Computed values

r2SCAN meta-GGA gives a (111)-oriented surface of auricupride (Cu3Au) (8.6 Å film) a surface energy of 1.3 J m⁻².
DFT-LDA gives a (111)-oriented surface of YSn3 (space group Pm-3m) (8.0 Å film) a surface energy of 0.6 J m⁻².
r2SCAN meta-GGA predicts that the (110) surface of NbVO4 (space group I41md) (4.7 Å film) (remark: doubtful: it includes the strain energy of another functional's geometry) has a surface energy of 1.1 J m⁻².
DFT-LDA predicts that a (11-20)-oriented surface of IrCu (space group P-6m2) (6.6 Å film) (remark: doubtful: it includes the strain energy of another functional's geometry) has a surface energy of 2.9 J m⁻².
DFT (PBEsol) predicts that a (11-20)-oriented surface of FeCo2 (space group P-3m1) (3.7 Å film) has a surface energy of 2.8 J m⁻².
TPSS gives a (100)-oriented surface of GeSiO4 (space group Cmmm) (15.3 Å film) (remark: doubtful: it includes the strain energy of another functional's geometry) a surface energy of 1.2 J m⁻².
DFT-LDA predicts that the (001) surface of gamma-SnF2 (space group P41212) (6.2 Å film) (remark: doubtful: it includes the strain energy of another functional's geometry) has a surface energy of 0.5 J m⁻².
PET-OMAD-S+D3(BJ) (machine-learned potential) predicts that the (001) surface of CsI3 (space group Pnma) (10.5 Å film) has a surface energy of 0.3 J m⁻².
PET-MAD-S 1.6 (machine-learned potential) predicts that the (11-20) surface of KYS2 (space group R-3m) (6.1 Å film) has a surface energy of 0.9 J m⁻².
optB86b-vdW predicts that a (001)-oriented surface of IrCoGeSi (space group P2_1) (14.1 Å film) (remark: doubtful: it includes the strain energy of another functional's geometry) has a surface energy of 1.7 J m⁻².
DFT (PBE) gives a (010)-oriented surface of PtPdSi2 (space group Pmc2_1) (6.1 Å film) a surface energy of 1.8 J m⁻².
RPBE predicts that the (110) surface of ScVAl2 (space group Pmmm) (9.1 Å film) (remark: doubtful: it includes the strain energy of another functional's geometry) has a surface energy of 1.2 J m⁻².
PET-MAD-S 1.6 (machine-learned potential) gives a (110)-oriented surface of TiS2 (titanium disulfide) (space group I-42d) (9.5 Å film) a surface energy of 0.1 J m⁻².
DFT (PBE) gives a (11-20)-oriented surface of RuIr (space group R-3m) (6.8 Å film) a surface energy of 2.9 J m⁻².
DFT (PBE) gives the (001) surface of TaB (space group Cmcm) (6.3 Å film) (remark: doubtful: it includes the strain energy of another functional's geometry) a surface energy of 3.5 J m⁻².
DFT (PBEsol) gives a (001)-oriented surface of anatase-type tin dioxide (10.4 Å film) (remark: doubtful: it includes the strain energy of another functional's geometry) a surface energy of 1.7 J m⁻².
vdW-DF-cx gives a (010)-oriented surface of Mg2Be4P3N (space group Cm) (7.0 Å film) (remark: doubtful: it includes the strain energy of another functional's geometry) a surface energy of 1.0 J m⁻².
DFT-LDA predicts that a (010)-oriented surface of NiPdGe2 (space group Pmn2_1) (11.3 Å film) (remark: doubtful: it includes the strain energy of another functional's geometry) has a surface energy of 1.9 J m⁻².
WC gives a (11-20)-oriented surface of Al2PSb (space group R3m) (4.1 Å film) (remark: doubtful: it includes the strain energy of another functional's geometry) a surface energy of 0.6 J m⁻².
r2SCAN meta-GGA predicts that a (010)-oriented surface of B27 titanium monosilicide (10.9 Å film) has a surface energy of 2.0 J m⁻².
PET-OMat-S (machine-learned potential) predicts that a (11-20)-oriented surface of Si2CGe (space group P6_3mc) (3.4 Å film) has a surface energy of 0.4 J m⁻².
MACE-MPA-0 (machine-learned potential) gives a (11-20)-oriented surface of Al2O3 (alumina) (space group R3m) (7.6 Å film) a surface energy of 1.4 J m⁻². As measured, Al2O3 (phase not stated) has a mean surface energy of 0.905 J/m² (face).
r2SCAN meta-GGA predicts that the (11-20) surface of Li2Pt (space group P6/mmm) (6.3 Å film) (remark: doubtful: it includes the strain energy of another functional's geometry) has a surface energy of 1.0 J m⁻².
DFT (PBE) predicts that a (001)-oriented surface of rutile titanium dioxide (7.4 Å film) has a surface energy of 1.6 J m⁻². In the lab, TiO2 (rutile, P42/mnm) shows a mean surface energy of 2.2 J/m² (anhydrous surface).